When ordered Ga0.5Al0.5As [P3m1] (using the GaAlP2 cell parameters) is calculated with DFT-PBEsol, the electron band mass is 0.32 m_0.

We ran DFT-PBEsol on InGa3Al2N6 [P3m1] ((0001) in-plane biaxial strain of +2.4%) and found that its calculated smallest direct gap is 0.946 eV.

We ran DFT-PBE on In2Te3 [Imm2] (+3% [001] uniaxial strain) and found that its maximum distance from Te to its first-shell neighbors is 2.897 Å and its average strain perpendicular to the loading direction is -0.595 %.

We ran DFT-PBEsol on WTaAg2 [Imm2] and found that its calculated E_gap is 0.00 eV.

When Cs6FeGe2O8 [P-1] is calculated with PBE+U, the ΔE_f is -1.93 eV/atom.

We ran PET-MAD-S 1.6 (machine-learned potential) on Hf3Ti2NbN6 [Amm2] and found that its incompressibility is 232 GPa.

When Ca2AuAs [Fm-3m] is calculated with CHGNet 0.3.0 (machine-learned potential), the frequency of the lowest Γ-point optical mode (negative values denote imaginary frequencies) is 37.38 cm^-1.

We ran PBE0@PBE on a 2D sheet of GeP (under an in-plane biaxial strain of +1%) and found that its E_vac − E_VBM is 6.36 eV.